First-principles data

OH-covered Cu₂O(100) (5.6 bridging OH per nm²), a model for native Cu oxide, reaction Ru(tmm)(CO)3 → Ru(tmm)(CO)2* + CO (Ru(tmm)(CO)3 = tricarbonyl(trimethylenemethane)ruthenium) at a full inhibitor layer of acetylacetone (enol) (bound by Hacac + OH* → C5H7O2* + H2O; 2.8 per nm²), 1.43 nm² cell; HSE06-D3(BJ)//r2SCAN+rVV10 (remark: not checked against measurements); reaction energy (from the separated reactants to the adsorbed products): 2.55 eV; reaction energy (from the separated reactants to the separated products): 2.57 eV
cleavage of the Mo(CO)₄–H bond in gas-phase MoH(CO)₄; r2SCAN-D4//ωB97X-D3(BJ) (remark: not checked against measurements); bond dissociation energy at 0 K: 1.66 eV
ZnGaInO₄ (P2/m), Mg_Zn–Si_Ga center, Ga and Zn ordered in rows, charge +1; r2SCAN meta-GGA; Bader charge of Ga (one atom 3.6 Å from the defect's centre): 1.92 e; Bader charge of Ga (one atom 4.3 Å from the defect's centre): 1.93 e; Bader charge of Zn (one atom 4.4 Å from the defect's centre): 1.33 e
an extra Ni atom in organosilicate glass (SiCOH) with two methyl groups to three Si, mean over cells' lowest sites; r2SCAN+rVV10 on r2SCAN geometries (remark: not checked against measurements; the glass is a bond-switching model); transition level above valence band (+2/+1): 1.14 eV; transition level above valence band (+1/0): 3.40 eV; transition level above valence band (0/-1): 5.21 eV